Calculated properties

Crystal & Symmetry & Method & Result \\
\hline
AgVF$_6$ & P4$_2$/mcm & DFT-r2SCAN & zz component of the Ag electric-field-gradient tensor in its principal axis system 1.43 ×10²¹ V/m²; asymmetry parameter η of the Ag EFG tensor 0.00; zz component of the V electric-field-gradient tensor in its principal axis system 0.091 ×10²¹ V/m²; asymmetry parameter η of the V EFG tensor 0.72; abs(C$_Q$) for V 0.115 MHz; highest NQR transition frequency for V 0.023 MHz \\
Na$_3$Ag$_2$Cl$_6$ & R-3m & r2SCAN+rVV10 & E$_f$ -1.42 eV atom⁻¹ \\
Ca$_{12}$Ag$_6$In & Im-3 & DFT-r2SCAN & unscreened Drude plasma frequency ħω_p 2.31 eV; lowest plasmon frequency 9.31 eV; −Re(ε)/Im(ε) at a wavelength of 633 nm 0.86; solar absorptance of an opaque sample 33 %; luminous transmittance of a 10 nm thick film 44 %; mean interband ε″ (800–2500 nm) 38 \\
BaB$_2$Se$_4$ & Cc & r2SCAN+rVV10 & Ba 5p electron count per atom (filled states) 6.0; barycentre of the filled part of the Ba 5p band referenced to the valence band edge E$_v$ -12.65 eV; B 2p electron count per atom (filled states) 2.4; Se 4p electron count per atom (filled states) 4.5; barycentre of the filled part of the Se 4p band referenced to the valence band edge E$_v$ -2.38 eV \\